## 4H-SiC, C-site F, C_k site, net magnetic moment 1 μB when the charge is +2 and 0 μB when it is +1
DFT-r2SCAN results
remark: one charge is never the lowest (negative U)
mass-weighted lattice relaxation ΔQ between the +2 and +1 charge states: 2.82 amu^½ Å
maximum ionic displacement between the +2 and +1 charge states: 0.33 angstrom

## Mo (space group Im-3m), glide on (110) with slip vector 1/2[1-11], 2% biaxial tensile strain in the plane
DFT-r2SCAN results
remark: not checked against measurements
γ<sub>usf</sub> with in-plane atomic positions held fixed and relaxation along the plane normal: 1576 mJ/m²
normalised shear displacement at the peak of the γ-line, out-of-plane relaxation only: 0.5
τ<sub>max</sub> (relaxed only along the normal): 19.45 GPa

## electron-induced loss of a singly charged oxygen cation from gas-phase CrOCl<sub>2</sub> leaving neutral CrCl<sub>2</sub> and 2 free electrons
CCSD(T)//ωB97X-D3(BJ) results
remark: not checked against measurements; a large triples correction
thermodynamic threshold energy at 0 K: 18.51 eV

## oxygen–tellurium neutral-atom pair in isolation, minimum-energy electronic state among those found
scalar-relativistic r2SCAN results
ΔE from the lowest to the next-lowest electronic configuration found at R = 0.4 Å: 0.40 eV
ΔE from the lowest to the next-lowest electronic configuration found at R = 0.45 Å: 0.52 eV
ΔE from the lowest to the next-lowest electronic configuration found at R = 0.5 Å: 0.37 eV
ΔE from the lowest to the next-lowest electronic configuration found at R = 0.8 Å: 0.94 eV
ΔE from the lowest to the next-lowest electronic configuration found at R = 0.9 Å: 0.08 eV

## scandium–lead neutral-atom pair in isolation, lowest-lying state found, central collision (b = 0), energy in the centre-of-mass frame
scalar-relativistic LDA results
remark: not checked against measurements; lacks spin-orbit coupling, which matters here
minimum interatomic separation R<sub>min</sub> in a collision at 1 eV: 2.000 angstrom
minimum interatomic separation R<sub>min</sub> in a collision at 3 eV: 1.896 angstrom
minimum interatomic separation R<sub>min</sub> in a collision at 10 eV: 1.699 angstrom
minimum interatomic separation R<sub>min</sub> in a collision at 30 eV: 1.458 angstrom
minimum interatomic separation R<sub>min</sub> in a collision at 100 eV: 1.157 angstrom

## bond scission CH<sub>3</sub>OH(a) → CH<sub>3</sub>O(a) + H(a) on Ru(0001) with an ethylbenzene adlayer of 1.3 molecules/nm², 1.59 nm² cell, PhEt: ethylbenzene
optB88-vdW//rev-vdW-DF2 results
remark: the same calculation in rev-vdW-DF2 missed its lab check on clean surfaces' barriers
activation energy from the adsorbed reactant: 0.57 eV
reverse activation barrier from the separately adsorbed products: 1.18 eV

## H-decorated O vacancy near the interface of amorphous Al<sub>2</sub>O<sub>3</sub> on amorphous InGaZn<sub>4</sub>O<sub>7</sub>, d<sub>int</sub> = 1.0 Å (in a-InGaZn<sub>4</sub>O<sub>7</sub>, from interface #1)
DFT-HSE06 results
remark: one site in one model; the passivant doesn't stay bonded at the defect; its depth differs with its charge
net spin moment, q = +3: 0.00 Bohr magnetons
d<sub>min</sub> of the H atom (bond to O, q = +3): 1.021 angstrom
IAO partial charge on H (charge state +3): 0.36 e

## F interstitial in amorphous In-Zn-O (In:Zn = 2:1), mean over 5 sites with 2 In around the defect's anion, Fermi level at the conduction band minimum, against ½F2
DFT-HSE06 results
remark: a learned potential made the glass; not checked against measurements
formation energy in charge state -1: -2.80 eV

## CH<sub>3</sub>O* → HCHO* + H* on Al/Sc-terminated Al<sub>3</sub>Sc(111)
optB88-vdW//rev-vdW-DF2 results
remark: not checked against measurements
reaction energy with each species adsorbed separately: 0.29 eV

## one Co atom on free-standing monolayer h-BN with a four-atom hole (one N and its three neighbours)
HSE06+rVV10 on r2SCAN+rVV10 geometries results
remark: the same calculation in r2SCAN+rVV10 missed its lab check
depth of the deepest binding site below the free-atom energy (positive if bound): 6.82 eV
energy of the most strongly bound site measured from the adatom state on the pristine sheet: -6.56 eV

## gaseous MnOCl2, name: dichlorooxomanganese
CCSD(T)//ωB97X-D3(BJ) results
remark: not checked against measurements
negative-ion vertical detachment energy: 4.42 eV

## Ni (space group Fm-3m), O<sub>i</sub> diffusion, FM
RPBE results
remark: this method missed its lab check on diffusivities
classical energy barrier to three-dimensional migration (no ZPE): 0.61 eV
migration energy for three-dimensional diffusion including zero-point energy: 0.61 eV

## polar orthorhombic (Pca21) HfO2 with Bi on 6.25% of the cation sites and compensating vacancies on 1.56% of the O sites, stress-free, one quasi-random Hf30Bi2O63 cell, uniform polarization reversal through the tetragonal structure
DFT (LDA) results
remark: the same calculation in r2SCAN+rVV10 missed its lab check; the tetragonal structure is distorted; real films switch at far lower fields
E<sub>c</sub> (intrinsic, max. path slope, forward): 16.8 MV/cm
backward-switching intrinsic E<sub>c</sub>, from the steepest gradient of the energy–polarization path: 11.6 MV/cm

## O-terminated TiN(111) with 1 ML O on the sites of the next N layer and H on 1/3 of the O atoms, full inhibitor layer of bis(dimethylamino)dimethylsilane (bound by SiMe2(NMe2)2 + H* → SiC4H12N* + C2H7N), 1.62 nm² slab cell, inhibitor loading 1.8 molecules/nm²
r2SCAN+rVV10 results
remark: sensitive to the site; some protons have moved; this layer may not form
mean surface-adsorbate Si-O bond length: 1.66 angstrom
mean fragment charge (Bader) for the largest adsorbed piece of a molecule: 1.39 e
change in cell dipole moment relative to the uninhibited surface, positive with the positive end outward: 1.03 e Å

## a rearranged form of amorphous SiO2 with OH, after replacing 4.1 OH per nm² by F, 1.45 nm² cell
r2SCAN+rVV10 results
remark: a rebuilt layer, which a real surface needn't reach; one patch of a glass that a learned potential made
shift of the vacuum level from the unmodified surface, relative to the potential deep in the slab: 0.94 eV

## an isolated pair of neutral Pt and Pb atoms, lowest electronic state found, head-on collision, by centre-of-mass energy
scalar-relativistic LDA results
remark: not checked against measurements; lacks spin-orbit coupling, which matters here
minimum interatomic separation R<sub>min</sub> in a collision at 1 eV: 1.885 angstrom
minimum interatomic separation R<sub>min</sub> in a collision at 3 eV: 1.839 angstrom
minimum interatomic separation R<sub>min</sub> in a collision at 10 eV: 1.724 angstrom
minimum interatomic separation R<sub>min</sub> in a collision at 30 eV: 1.552 angstrom
minimum interatomic separation R<sub>min</sub> in a collision at 100 eV: 1.301 angstrom

## Be/Si co-substituted wurtzite GaN with cation-site fractions of 25% Be and 25% Si, zero stress, one Ga<sub>24</sub>Be<sub>12</sub>Si<sub>12</sub>N<sub>48</sub> special quasirandom structure (SQS)
r2SCAN+rVV10 results
CN_eff(N): 3.7
average bond length of N: 1.833 angstrom

## gas-phase reaction Sn(NEtMe)2 → SnH(NEtMe) + MeN=CHMe
r2SCAN-D4//PBE0-D3(BJ) results
remark: not checked against measurements
Δ‡H at 298 K (one step): 118.7 kJ mol⁻¹

## gas-phase dissociation Ru(dmpd) → Ru + dmpd, dmpd: 2,4-dimethylpentadienyl
CCSD(T)//ωB97X-D3(BJ) results
remark: not checked against measurements; some of this molecule's thresholds have a large triples correction; an atom's spin-orbit lowering may be too small
BDE at 0 K: 3.25 eV

## TiF<sub>4</sub>⁻ formation through loss of neutral C<sub>2</sub>H<sub>4</sub> in DEA to gaseous TiF<sub>4</sub>(C<sub>2</sub>H<sub>4</sub>)
B2GP-PLYP-D3(BJ)//ωB97X-D3(BJ) results
remark: not checked against measurements
thermodynamic threshold energy at 0 K: -1.47 eV

## calcium–gallium neutral-atom pair in isolation, most stable electronic state found, plus sign indicates excess positive charge on the Ga side
scalar-relativistic r2SCAN results
dipole moment at a separation of 1.8 Å: -1.23 D
dipole moment at a separation of 2 Å: -2.14 D
dipole moment at a separation of 2.2 Å: -3.17 D
dipole moment at a separation of 2.4 Å: -3.98 D
dipole moment at a separation of 2.6 Å: -4.55 D

## antipolar orthorhombic (Pbca) ZrO2 with N on 6.25% of the anion sites and compensating vacancies on 3.12% of the O sites, stress-free, Zr32O58N4 cell
r2SCAN+rVV10 results
remark: not checked against measurements; the polar phase is strongly distorted; a more distorted form of the stress-free polar phase is lower
relative energy with respect to the ferroelectric Pca2_1 phase: -21.2 meV per formula unit

## beta-Si<sub>3</sub>N<sub>4</sub> (space group P6<sub>3</sub>/m), Si-on-N antisite, charge 0, spin 1/2, on the N site with 3 Si at a mean 1.73 Å, about C3h symmetry, nucleus: Si with 3 Si at 2.12 Å, part of the defect and with the most spin
DD-PBE0 on HSE06 geometries results
remark: this charge is never the stable one; the isotropic part lacks core polarization
Fermi-contact hyperfine coupling a for silicon-29: -77.5 MHz
anisotropic ²⁹Si hyperfine constant b (A∥ = a + 2b): -80.3 MHz

## TaP (space group I4<sub>1</sub>md), self-supporting film (orientation (112), thickness 1.09 nm), [1-10] transport at 300 K, 10 atomic planes, top and bottom surfaces differ, upper one terminated by Ta
RPBE on rescaled r2SCAN geometries results
remark: not checked against measurements; functionals differ widely on its moments
width-normalized ballistic conductance: 3.42 G₀/nm
ballistic conductance per unit area: 0.242 ×10¹⁵ S/m²
ballistic conductance per area normalized to the bulk value: 4.53
conductivity relative to bulk at the same constant relaxation time: 1.75
percentage of ballistic conductance carried by majority-spin electrons: 48 %

## trisilylamine adsorbed on fluorinated monoclinic ZrO2(-111), with 18.0 F per nm², adsorbed without dissociation, 0.75/nm²
rev-vdW-DF2//r2SCAN+rVV10 results
remark: not checked against measurements; the surface is metastable, as it has a lower form; a bond of the surface opens
E<sub>ad</sub> (negative values indicate attraction to the surface): -0.56 eV

## gaseous CH3CH2OCH2CH2
ωB97M-V//ωB97X-D3(BJ) results
remark: not checked against measurements
adiabatic ionization energy (rearranged cation): 5.73 eV

## elementary step Al(CH<sub>3</sub>)Cl* + * → AlCl* + CH<sub>3</sub>* on Al-terminated Al<sub>3</sub>Ti(110)
rev-vdW-DF2 results
remark: this method puts whole depositions too far uphill
reaction energy with each species adsorbed separately: 0.51 eV

## the gas-phase reaction Hf(vinyl)Cl3 → HfHCl3 + C2H2
transition-state theory on PBE0-D3(BJ) results
remark: not checked against measurements; the saddle lies below the separated products
log10 of the first-order rate coefficient at the high-pressure limit, in s⁻¹, at 200 °C: -7.7
log10 of the first-order rate coefficient at the high-pressure limit, in s⁻¹, at 300 °C: -4.0
log10 of the first-order rate coefficient at the high-pressure limit, in s⁻¹, at 400 °C: -1.4

## lone Sn atom on a free-standing graphene membrane with a divacancy, 4 of its perimeter carbon atoms being replaced by N, at the highest point of the minimum-energy path through the sheet
r2SCAN+rVV10 results
vertical distance from the sheet midplane: 0.00 angstrom
Bader charge of Sn: 2.02 e
Hirshfeld atomic spin moment, Sn: 0.00 Bohr magnetons
total spin moment of the cell: 0 Bohr magnetons
r<sub>min</sub>(Sn–N): 1.99 angstrom
E<sub>def</sub> of the sheet: 1.58 eV

## C2H5 adsorbed on Co/Si-terminated CoSi2(110)
rev-vdW-DF2 results
q<sub>Bader</sub>(ads): -0.61 e
work function change upon adsorption at one adsorbate per 1.21 nm²: -0.23 eV
highest harmonic wavenumber of the adsorbate: 2990 cm-1

## CoSi (space group P213), randomly placed interstitial H atoms, 6.2 per 100 lattice sites
r2SCAN on PBEsol geometries results
rough proportion of the projected density of states (PDOS) at the Fermi energy due to cobalt: 93 %
rough proportion of the projected density of states (PDOS) at the Fermi energy due to silicon: 7 %
rough proportion of the projected density of states (PDOS) at the Fermi energy due to hydrogen: 0.0 %

## calcium-doped wurtzite ZnS (16.7% of cation sites), zero stress, one Zn<sub>40</sub>Ca<sub>8</sub>S<sub>48</sub> special quasirandom structure (SQS)
DFT-HSE06 results
remark: not checked against measurements; functionals disagree widely
kt²: 4.8 %